First-principles data

Compound	Symmetry	System	Method	Remark	Result
RuIr$_3$	Pm-3m, No. 221	-	HISS	-	density of states N(E) averaged over approximately E$_F$ ± 0.4 eV 0.618 states/eV per atom
In$_3$Ga$_5$As$_8$	Fmm2, No. 42	neutral point defect $\mathrm{Ga_{In}}$ (site 2 of 2), 32-atom simulation cell	HSE06	-	calculated largest gap near E$_F$ 0.785 eV; calculated HOMO-LUMO gap 0.785 eV
Au$_3$SnSb$_2$	Fmmm, No. 69	-	r2SCAN	-	average volume per atom 23 Å3/atom
Sr$_6$ZrO$_8$	Fm-3m, No. 225	point defect $\mathrm{P_{O}}$ (6-fold site), 6.25% P-doped	BLYP	-	cell spin magnetic moment 1 μB; largest atomic spin magnetic moment 0.671 μB
Ag$_2$V$_3$S$_6$Te	P-62m, No. 189	point defect $\mathrm{Cu_{Ag}}$, substitution level 1/6	OFR2	doubtful: it includes the strain energy of another functional's geometry	substitution energy 0.4 eV
NbW$_3$Se$_5$Te$_3$	P3m1, No. 156	point defect $\mathrm{P_{Se}}$ (site 3 of 5), substitution level 1/15	r2SCAN+rVV10	-	density of states N(E) averaged over approximately E$_F$ ± 0.4 eV 0.353 states/eV per atom
LiCd$_2$GaS$_4$	I-42m, No. 121	point defect $\mathrm{Bi_{Cd}}$, substitution level 1/8	PBEsol	doubtful: the moment doesn't fit the electron count, so bands are partly filled on this k-mesh	calculated largest gap near E$_F$ 1.662 eV; calculated HOMO-LUMO gap 0.000 eV
ZrTiB$_4$	P6/mmm, No. 191	(11-20) facet, slab thickness = 7.7 Å	PBEsol	-	WF 4.3 eV
Y$_3$RhNi	P2$_1$/m, No. 11	(010) facet, slab thickness = 11.8 Å	r2SCAN	-	WF 3.1 eV
MgTi$_4$N$_5$	Immm, No. 71	(010) facet, slab thickness = 8.4 Å	r2SCAN	-	density of states N(E) averaged over approximately E$_F$ ± 0.2 eV 0.302 states/eV per atom
Ir$_2$Ni$_3$Cu$_3$Al$_8$	P4mm, No. 99	neutral point defect $\mathrm{V_{Ir}}$ (8-fold site), 32-atom simulation cell	BLYP	-	density of states N(E) averaged over approximately E$_F$ ± 0.4 eV 0.304 states/eV per atom
Ge3Si2	I41/amd	(001) surface, 13.9 Å film, hydrogen-capped	HSE06	-	E$_{vac}$ − E$_{CBM}$ 3.4 eV